PET-OMat-S+D3(BJ) (machine-learned potential) gives a freestanding sheet of I2Mg (R-3m) (1-layer) a cleavage energy of 0.21 J/m².

HSE06+D3(BJ) gives substitutional indium on the zirconium site (next to 1 S and 5 Se) in Hf2S3Se5Zr2 (Pm) (on 1 of 4 sublattice sites) a calculated maximum bandgap in the neighbourhood of the Fermi energy of 1.021 eV and a calculated HOMO-LUMO gap of 0.000 eV.

DFT (LDA) predicts that the (11-20) facet of GaNi2Y (P6_3/mmc) (t_film = 10.2 Å) has a density of states N(E) averaged over approximately EF ± 0.2 eV of 0.655 states/eV per atom.

r²SCAN+D4 gives a neutral oxygen vacancy (site 2 of 3) in FO3PSr (P2_1/c) (24-atom supercell, elemental reference states) an energy of formation of 4.74 eV.

DFT-r2SCAN gives the (010) facet of Co5Pt6W (Cmmm) (t_film = 11.3 Å) a mean nearest-neighbour distance of 2.641 Å, a slab thickness between the outermost nuclei of 9.618 Å and a minimum nearest-neighbour distance of 2.622 Å.

GAM predicts that the (101) facet of Au2In (I4/mcm) (t_film = 13.6 Å) (remark: doubtful) has a density of states N(E) averaged over approximately EF ± 0.2 eV of 0.336 states/eV per atom.

DFT-HSE06 gives a neutral vanadium vacancy in Ni4PdV (F-43m) (calculated in a cell of 24 atoms) a density of states N(E) averaged over approximately EF ± 0.4 eV of 0.611 states/eV per atom.

DFT-PBEsol gives substitutional niobium on the titanium site (next to 8 Al and 4 Ti) in Al2InTi3 (P4/mmm) (on 1 of 12 sublattice sites) a density of states N(E) averaged over approximately EF ± 0.4 eV of 0.822 states/eV per atom.

DFT-r2SCAN gives a neutral nitrogen vacancy (site 1 of 4) in Cr5N4Ta3 (P4mm) (48-atom supercell, elemental reference states) (remark: doubtful) an energy of formation of 2.72 eV.

WC predicts that the (311) facet of Cu3Si (Pm-3m) (t_film = 9.7 Å) (remark: doubtful) has a density of states N(E) averaged over approximately EF ± 0.2 eV of 0.329 states/eV per atom.

DFT-HSE06 gives substitutional zinc on the chromium site in Cr3Ge (Pm-3n) (on 1 of 24 sublattice sites) a density of states N(E) averaged over approximately EF ± 0.4 eV of 0.501 states/eV per atom.

DFT-r2SCAN predicts that the (110) facet of CrTe4Ti2 (C2/m) (t_film = 7.2 Å) (remark: doubtful) has a work function φ of 4.70 eV.

DFT-HSE06 gives the (11-20) facet of CHf2Mg (R-3m) (t_film = 4.9 Å) a density of states N(E) averaged over approximately EF ± 0.2 eV of 0.822 states/eV per atom.

DFT-r2SCAN gives the (11-20) facet of C2Hf2NZr (P3m1) (t_film = 8.1 Å) a surface energy per unit area of 3.51 J/m².

EV93 predicts that the (100) facet of BeCd3S4 (I-42m) (t_film = 14.0 Å) has an E_vac − E_VBM of 5.80 eV.

MS-PBEl predicts that CSi2Ti6 (P-62m) has an E_f of -0.65 eV per atom.